Calculated properties

compound, symmetry, method, computed electronic band gap [eV]
Ca3Lu3Ir3PtGe2Si4, Cm, r²SCAN, 0.0